We ran r2SCAN+rVV10 on the reaction W(CO)6 → W(CO)5* + CO* (dissociative adsorption) on TiN(100) clean surface (1.16 nm² cell) (remark: its electronic state is in doubt; the saddle covers only a later part of the step; the saddle may be that of another motion) and found that its R(W-C) in the transition-state geometry, bond broken is 5.83 Å and its lower limit of the transition-state imaginary frequency is 92 cm-1.